DFT results

We ran DFT (PBEsol) on the (010) facet of Ga3As2Sb (space group Imm2) (6.2 Å film) and found that its work function Φ is 4.71 eV. We ran DFT (PBEsol) on MgHfTiO5 (space group C2/m) and found that its ΔEf is -3.16 eV atom⁻¹. When the (100) facet of ordered In0.5Ga0.5P (space group Pmn21) (4.0 Å film) is calculated with PBEsol+D3(BJ), the theoretical electronic band gap is 1.97 eV. Experimentally, bulk In0.5Ga0.5P (alloy, F-43m) has a band gap of 1.85 eV (direct). We ran PBE+D3 on the (010) facet of ordered Mg0.25Zn0.75O (space group Cm) (6.5 Å film) and found that its CBM depth below vacuum is 4.05 eV.